Calculated properties

At the rev-vdW-DF2 level, SiMeCl3 adsorbed on bare cubic TaN(100), distorted (coverage 0.65 per nm², intact) (remark: may include a relaxation of the slab itself; the thin slab distorts; the surface is metastable, as it has a lower form; at best metastable, as a reacted form is lower in r2SCAN+rVV10) shows a shortest Cl-Ta bond length between adsorbate and surface of 2.55 Å.